Simulation summary

Task: estimate the r2SCAN+rVV10 result for EtOH adsorbed on a free sheet of graphene (coverage 0.77 per nm², intact).
Answer: shortest nonbonded distance from adsorbate H to surface C 2.63 Å

Q: What does LAK on r2SCAN geometries give for a Zn atom (neighbours O at 1.98, 2.03, 2.05, 2.12 and 2.27 Å; H at 1.72 Å; nearest metal Zn at 2.73 Å; 1.72 Å from the defect) at interstitial H (charge 0; as H on metal; nearest metals Zn at 1.7 Å, Ga at 1.9 Å, Ga at 2.7 Å, Zn at 2.9 Å and Ga at 2.9 Å) in amorphous gallium-zinc oxide (1:2 Ga:Zn) (remark: a learned potential made the glass; the structure isn't a minimum in HSE06; this form is never the stable one in HSE06)?
A: The net s spin on the atom (in its PAW sphere) is -0.009 electrons, the net p spin on the atom (in its PAW sphere) is -0.004 electrons and the net d spin on the atom (in its PAW sphere) is 0.076 electrons.

Q: What does rev-vdW-DF2//r2SCAN+rVV10 give for the reaction Ag* + SMe2(g) → Ag(SMe2)* at a top Ag atom (originally bonded to 4 Cl) on AgCl(100) (1.81 nm² cell) (remark: not checked against measurements; the whole slab distorted, so it may not be the real surface)?
A: The reaction energy of the ligand's uptake is -0.84 eV.

Task: estimate the DFT-r2SCAN result for an O atom (bonded to 2 Ga and 1 Zn; 2.72 Å from the defect) at interstitial H (charge -1; as H on metal; nearest metals Ga at 1.6 Å, Ga at 3.3 Å, Zn at 3.5 Å, Zn at 3.5 Å and Ga at 3.6 Å) in InGaZnO4 in a low-density amorphous state at 4.75 g/cm³ (remark: such values missed their lab check; a learned potential made the glass; usually not the lowest form at this charge; includes a lasting rearrangement of the glass).
Answer: quadrupole coupling C_Q of ¹⁷O 5.59 MHz and field-gradient asymmetry η 0.40